DFT results

monoclinic NaSbS2 in C2/c was studied in r2SCAN, of the electrons alone, at long wavelengths, where its n_max − n_min equals 0.538 and its n equals 2.710.